First-principles data

[r2SCAN] tetragonal Mg₂TiCd (No. 123) (remark: not the ground state): total magnetic moment per atom = 0.47 μ_B/atom
[HSE06] Li3UO4 (I4/mmm), +3% uniaxial strain along [100], other dimensions held: total magnetic moment per atom = 0.12 μ_B/atom
[TM] orthorhombic Fe₃Zn (No. 65) (remark: doubtful): total magnetic moment per atom = 0.78 μ_B/atom
[HLE17] rhombohedral V₂SSeTe₂ (No. 160): total magnetic moment per atom = 0.47 μ_B/atom
[r2SCAN] hexagonal FeSi (No. 191): total magnetic moment per atom = 0.69 μ_B/atom; vs measured: FeSi (phase not stated): saturation moment per atom = 0.1 μB (5 K, disordered alloy, per Fe atom, magnetisation measurements)
[HSE06] Rb2VBr4I2 (C2/m) (remark: doubtful: the cell isn't fully relaxed): total magnetic moment per atom = 0.11 μ_B/atom
[r2SCAN] monoclinic Pt₈NiAg (No. 10): total magnetic moment per atom = 0.21 μ_B/atom
[PBEsol+SOC] rhombohedral TlCoF₆ (No. 148): total magnetic moment per atom = 0.50 μ_B/atom